- Ba$_{2}$CaSrTaNbO$_{9}$ in P3m1, #156: DFT (PBEsol) (remark: doubtful: the cell and its end members may not have kept one structure) energy of mixing from Ba3SrTaNbO9 and Ca3SrTaNbO9 in the P3m1 structure 16.73 meV/atom